Relaxed structures from a DFT study of an ordered monolayer of the sulfonic acid C8H18O3S (R-SO3H → RSO3* + ½ H2, R = octyl) on bare RuAl(110)

They can include metastable forms, forms that only their symmetry keeps from distorting, and reference structures, such as a clean host or a free molecule. Many lattices were held, and may come from another functional. Learned potentials proposed many of the starting structures, and made any amorphous part.

A slab (8 Al, 8 C, 17 H, 3 O, 8 Ru and 1 S atoms), relaxed in rev-vdW-DF2 with the first 8 atoms held:
45
Lattice="-2.9768 4.2098 0 -2.9768 -4.2098 0 0 0 36" pbc="T T F"
Ru -2.977 -2.105 1
Al -4.465 0 1
Al -1.488 0 1
Ru -2.977 2.105 1
Al -1.488 -2.105 3.105
Ru -2.977 0 3.105
Ru 0 0 3.105
Al -1.488 2.105 3.105
Ru -2.948 -2.11 5.229
Al -4.457 -0.013 5.208
Al -1.497 0.014 5.193
Ru -3.004 2.111 5.226
Al -4.479 -2.05 7.27
Ru -2.942 -0.011 7.309
Ru -0.04 0.026 7.289
Al -4.443 2.038 7.489
O -0.282 0.181 9.55
O -4.356 2.186 9.46
O -2.767 0.003 9.634
S -1.464 -0.618 9.949
H -2.457 2.363 11.449
C -1.349 -0.797 11.721
H -2.044 -1.616 11.966
H -5.251 -0.195 12.039
C -2.889 3.103 12.147
H -1.733 0.136 12.165
H -3.793 -2.425 13.365
H -3.358 1.595 13.623
C -2.827 2.567 13.578
C -4.374 -1.821 14.09
H -3.871 -0.834 14.127
H -3.378 3.241 14.263
H -5.264 0.968 15.268
H -1.823 0.737 15.415
C -1.329 1.728 15.466
C -2.883 -2.655 15.996
H -2.389 -1.665 16.058
H -1.922 2.32 16.189
H -3.764 0.109 17.179
H -0.346 -0.114 17.295
C -2.825 -3.337 17.363
C -4.376 0.697 17.884
H -3.879 1.673 18.014
H -3.418 -2.749 18.088
H -4.357 0.182 18.857

A slab (8 Al, 8 C, 17 H, 3 O, 8 Ru and 1 S atoms), relaxed in rev-vdW-DF2 with the first 8 atoms held:
45
Lattice="5.9535 0 0 0 4.2098 0 0 0 36" pbc="T T F"
Al 1.488 0 1
Al 4.465 0 1
Ru 0 2.105 1
Ru 2.977 2.105 1
Ru 0 0 3.105
Ru 2.977 0 3.105
Al 1.488 2.105 3.105
Al 4.465 2.105 3.105
Al 1.492 0.001 5.19
Al 4.458 0.001 5.221
Ru 2.988 2.106 5.223
Ru 5.939 2.106 5.223
Ru 0.009 0.01 7.307
Ru 2.954 0.009 7.327
Al 1.486 2.109 7.291
Al 4.458 2.092 7.396
O 4.47 2.173 9.336
O 5.747 0.005 9.57
O 3.198 4.201 9.697
S 4.488 3.525 9.942
H 0.28 1.804 11.38
C 4.622 3.212 11.694
H 0.809 3.424 11.842
H 3.802 2.508 11.919
C 0.046 2.652 12.051
H 4.41 4.168 12.203
H 1.881 0.981 13.204
C 0.125 2.207 13.512
H 5.364 1.381 13.693
H 2.228 2.611 13.801
C 1.531 1.758 13.914
H 5.756 3.033 14.177
H 3.416 0.054 15.058
C 1.615 1.222 15.342
H 0.94 0.352 15.448
H 3.704 1.689 15.664
C 3.029 0.818 15.762
H 1.232 1.988 16.044
H 4.922 3.303 16.894
C 3.11 0.272 17.188
H 2.423 3.62 17.285
H 5.215 0.712 17.567
C 4.525 4.063 17.588
H 2.737 1.038 17.893
H 4.552 3.634 18.602

A slab (8 Al, 8 C, 17 H, 3 O, 8 Ru and 1 S atoms), relaxed in rev-vdW-DF2 with the first 8 atoms held:
45
Lattice="-2.9768 4.2098 0 -2.9768 -4.2098 0 0 0 36" pbc="T T F"
Ru -2.977 -2.105 1
Al -4.465 0 1
Al -1.488 0 1
Ru -2.977 2.105 1
Al -1.488 -2.105 3.105
Ru -2.977 0 3.105
Ru 0 0 3.105
Al -1.488 2.105 3.105
Ru -2.979 -2.107 5.212
Al -4.464 -0.001 5.223
Al -1.49 -0.002 5.23
Ru -2.974 2.105 5.212
Al -1.488 -2.04 7.278
Al -1.488 2.058 7.295
Ru -5.906 0.006 7.369
Ru -3.024 0.005 7.372
O -5.713 0.13 9.495
O -3.218 0.129 9.497
S -4.466 -0.132 10.298
O -4.473 -1.439 10.924
H -1.603 -2.114 10.988
C -4.462 1.148 11.542
H -3.561 -3.331 12.036
H -3.45 1.132 11.981
C -2.596 -3.271 12.566
H -2.661 -1.157 13.021
H -5.419 -0.019 13.093
C -2.644 -2.118 13.57
H -1.802 2.052 13.858
H -1.718 -2.113 14.18
C -3.866 -2.193 14.484
H -3.838 -0.092 15.009
H -0.91 1.037 15
C -3.912 -1.072 15.522
H -3.086 3.208 15.735
H -3.018 -1.139 16.173
C -5.172 -1.1 16.386
H -2.286 2.119 16.873
H -5.107 0.981 16.973
C -5.205 -0.009 17.457
H -1.421 0.077 17.669
H -4.32 -0.117 18.112
C -0.526 -0.048 18.301
H -3.601 3.196 18.825
H -0.538 0.751 19.06

A slab (20 Al, 16 C, 34 H, 6 O, 20 Ru and 2 S atoms), relaxed in rev-vdW-DF2 with the first 20 atoms held:
98
Lattice="2.9768 8.4196 0 -5.9535 4.2098 0 0 0 36" pbc="T T F"
Ru -2.977 2.105 1
Ru 0 2.105 1
Al -4.465 4.21 1
Al -1.488 4.21 1
Al 1.488 4.21 1
Ru -2.977 6.315 1
Ru 0 6.315 1
Al -1.488 8.42 1
Al 1.488 8.42 1
Ru -2.977 10.524 1
Ru 0 0 3.105
Al -1.488 2.105 3.105
Ru -2.977 4.21 3.105
Ru 0 4.21 3.105
Al -4.465 6.315 3.105
Al -1.488 6.315 3.105
Al 1.488 6.315 3.105
Ru -2.977 8.42 3.105
Ru 0 8.42 3.105
Al -1.488 10.524 3.105
Ru 0.027 2.101 5.228
Al -4.44 4.208 5.233
Al -1.52 4.201 5.178
Ru -0.026 6.318 5.225
Al -4.433 8.428 5.184
Al -1.518 8.42 5.236
Al 1.489 8.42 5.207
Ru -2.983 10.545 5.184
Ru 0.006 10.505 5.186
Ru -2.98 6.312 5.265
Ru -0.004 4.207 7.205
Al -1.489 10.524 7.244
Al -1.454 2.073 7.288
Al 1.453 6.345 7.283
Ru -0.01 8.474 7.32
Ru -2.965 12.579 7.323
Ru -2.945 4.12 7.383
Al -4.438 6.332 7.439
Al -1.52 6.305 7.41
Ru -3.012 8.512 7.388
O -4.54 6.253 9.431
O -1.425 6.363 9.361
O -5.817 4.144 9.565
O -0.106 8.442 9.564
O -3.326 4.122 9.706
O -2.591 8.494 9.786
S -4.581 4.855 9.974
S -1.343 7.734 9.975
H 0.469 6.03 10.966
C -4.765 5.109 11.73
C -1.111 7.341 11.696
H 0.282 1.525 11.792
H -3.173 2.651 11.95
C 0.178 6.527 11.907
H -3.902 5.718 12.044
H -2.009 6.765 11.97
H -2.622 11.559 12.036
H 1.002 7.213 12.163
H -1.126 8.293 12.248
H -4.271 8.465 12.363
C -4.902 3.828 12.548
H -0.787 4.754 12.653
C -3.586 3.113 12.866
C -0.003 5.461 12.99
H -2.839 3.858 13.203
C 1.274 4.68 13.301
H 0.876 9.238 13.378
H -5.387 4.115 13.498
H -3.91 9.587 13.684
H -1.589 9.773 13.658
H 0.36 2.812 13.895
H -0.38 5.925 13.921
H -3.067 6.705 13.96
C -0.795 10.483 13.962
C 1.039 3.571 14.329
C 0.479 9.708 14.3
H -1.72 1.998 14.641
C -3.638 7.099 14.823
H 1.897 7.369 14.754
H -1.174 10.975 14.88
H -0.533 7.944 15.041
H 0.502 3.99 15.202
H -4.582 5.227 15.336
H -2.982 7.854 15.299
H -2.091 4.811 15.41
C 0.266 8.636 15.371
C 1.529 7.835 15.687
C -3.903 5.96 15.808
H 2.323 8.529 16.019
C -2.629 5.25 16.267
H -0.111 9.114 16.297
H 0.543 6.037 16.43
H -4.447 6.358 16.685
C 1.319 6.753 16.745
H -1.943 5.952 16.768
H -3.709 10.393 16.928
H -2.849 4.436 16.976
H 0.998 7.19 17.704

A slab (20 Al, 16 C, 34 H, 6 O, 20 Ru and 2 S atoms), relaxed in rev-vdW-DF2 with the first 20 atoms held:
98
Lattice="-8.9303 8.4196 0 -2.9768 -4.2098 0 0 0 36" pbc="T T F"
Ru -2.977 -2.105 1
Al -4.465 0 1
Al -1.488 0 1
Ru -8.93 2.105 1
Ru -5.954 2.105 1
Ru -2.977 2.105 1
Al -10.419 4.21 1
Al -7.442 4.21 1
Al -4.465 4.21 1
Ru -8.93 6.315 1
Al -4.465 -2.105 3.105
Al -1.488 -2.105 3.105
Ru -5.954 0 3.105
Ru -2.977 0 3.105
Ru 0 0 3.105
Al -7.442 2.105 3.105
Al -4.465 2.105 3.105
Ru -8.93 4.21 3.105
Ru -5.954 4.21 3.105
Al -7.442 6.315 3.105
Ru -2.992 -2.105 5.229
Al -4.454 0.014 5.227
Al -1.512 -0.006 5.176
Ru -8.96 2.095 5.226
Ru -5.954 2.102 5.205
Ru -2.951 2.118 5.223
Al -10.399 4.221 5.172
Al -7.448 4.196 5.221
Al -4.467 4.21 5.216
Ru -8.911 6.317 5.231
Ru -8.934 8.403 7.209
Ru -5.931 0.04 7.339
Ru -2.953 0.015 7.34
Al -7.47 2.066 7.277
Al -4.44 2.133 7.281
Ru -8.945 4.204 7.328
Ru -5.977 4.163 7.341
Al -10.422 6.305 7.308
Al -4.451 -2.122 7.44
Al -7.438 6.337 7.481
O -4.316 -2.071 9.409
O -7.498 6.249 9.501
O -5.791 -0.095 9.585
O -8.665 4.085 9.585
O -6.17 4.165 9.606
O -3.316 0.15 9.739
S -4.498 -0.699 9.992
S -7.445 4.831 9.969
H -9.489 5.677 11.628
H -10.991 3.507 11.67
C -7.465 4.902 11.744
H -4.907 -2.112 11.771
C -4.634 -1.045 11.754
H -6.598 -0.182 11.912
H -5.096 1.823 11.959
H -7.516 3.843 12.043
H -6.479 5.3 12.037
H -3.615 -0.933 12.159
C -8.622 5.73 12.311
C -5.664 -0.208 12.501
C -8.256 7.185 12.608
H -1.291 -0.323 12.693
C -5.236 1.211 12.871
H -7.217 1.993 13.235
H -10.312 2.986 13.226
H -2.659 -2.702 13.255
H -8.945 5.249 13.251
H -5.894 -0.756 13.433
C -0.439 -0.517 13.376
H -4.255 1.175 13.386
H -5.548 3.889 13.604
C -6.27 1.858 13.797
C -2.975 -3.42 14.033
H -9.754 7.228 14.164
H -2.012 1.535 14.334
C -5.847 3.191 14.407
H -6.511 1.154 14.615
H -3.443 -0.732 14.679
H -7.886 3.866 14.676
H -11.007 4.805 14.651
C -4.054 -2.792 14.917
H -6.36 5.871 14.852
H -4.942 3.037 15.026
C -6.944 3.834 15.259
C -3.652 -1.438 15.503
H -1.323 0.721 15.741
C -6.606 5.248 15.731
H -5.675 -0.729 15.913
H -8.663 5.949 15.916
H -2.698 -1.55 16.052
H -7.158 3.191 16.135
H -5.688 5.221 16.348
C -4.709 -0.845 16.433
C -7.74 5.903 16.519
H -4.411 0.148 16.808
H -7.486 6.933 16.819
H -4.881 -1.496 17.305
H -7.97 5.333 17.434

A slab (20 Al, 16 C, 34 H, 6 O, 20 Ru and 2 S atoms), relaxed in rev-vdW-DF2 with the first 20 atoms held:
98
Lattice="2.9768 8.4196 0 -5.9535 4.2098 0 0 0 36" pbc="T T F"
Ru -2.977 2.105 1
Ru 0 2.105 1
Al -4.465 4.21 1
Al -1.488 4.21 1
Al 1.488 4.21 1
Ru -2.977 6.315 1
Ru 0 6.315 1
Al -1.488 8.42 1
Al 1.488 8.42 1
Ru -2.977 10.524 1
Ru 0 0 3.105
Al -1.488 2.105 3.105
Ru -2.977 4.21 3.105
Ru 0 4.21 3.105
Al -4.465 6.315 3.105
Al -1.488 6.315 3.105
Al 1.488 6.315 3.105
Ru -2.977 8.42 3.105
Ru 0 8.42 3.105
Al -1.488 10.524 3.105
Al -4.481 4.218 5.143
Ru -0.01 2.121 5.244
Al -1.462 4.218 5.187
Al 1.484 4.216 5.243
Ru -2.991 6.316 5.211
Ru 0.005 6.316 5.191
Al -1.502 8.419 5.199
Al 1.495 8.428 5.157
Ru -2.956 10.512 5.216
Ru -2.985 2.115 5.303
Ru -3.008 4.224 7.192
Ru 0.047 8.351 7.238
Ru -2.966 12.574 7.22
Al -1.508 6.334 7.294
Al 1.515 6.292 7.301
Ru -0.033 4.29 7.373
Al -4.498 6.321 7.352
Ru -2.961 8.434 7.356
Al -1.462 2.105 7.467
Al -1.481 10.477 7.542
O -4.478 6.233 9.282
O -1.723 2.125 9.394
O -1.194 10.692 9.49
O -3.19 8.296 9.649
O 0.276 4.148 9.669
H -0.397 8.138 9.774
S -4.454 7.582 9.961
S 0.049 10.386 10.284
H 1.104 8.358 10.734
C 0.037 8.634 10.671
H 0.315 1.233 11.133
H -1.124 6.216 11.415
O -2.842 2.738 11.499
C -4.412 7.129 11.684
H -3.384 6.752 11.812
H -1.759 8.596 11.876
C 0.509 1.839 12.033
C -0.704 8.281 11.953
H 0.46 6.469 12.145
C -0.603 6.775 12.218
H -0.445 2.308 12.319
H -4.524 8.063 12.258
H -3.005 11.793 12.413
H -3.94 4.722 12.828
H -0.257 8.843 12.793
H -1.558 4.327 12.979
C -4.929 5.114 13.128
C -2.889 12.349 13.365
C -1.147 6.358 13.586
H 2.057 8.507 13.645
H -2.2 6.68 13.688
H -3.405 9.637 13.738
H 0.014 4.551 13.763
C -1.051 4.85 13.811
H -4.785 5.667 14.075
H -1.363 11.046 14.149
H -0.592 6.894 14.381
C -2.37 11.398 14.442
H -2.066 2.364 14.469
C -3.274 10.192 14.689
H 1.669 6.331 14.982
C -1.632 4.368 15.14
H -3.863 7.488 15.112
H -0.473 2.546 15.211
H -2.693 4.675 15.215
C -1.532 2.85 15.307
H -1.745 8.867 15.445
H -2.242 11.956 15.39
C -2.738 9.24 15.759
H -1.11 4.868 15.98
C -3.672 8.062 16.033
H 1.307 4.2 16.414
C -2.085 2.35 16.64
H 0.955 9.673 16.721
H -2.569 9.804 16.694
H -3.143 2.634 16.762
H -3.248 7.366 16.775
H -1.526 2.781 17.487
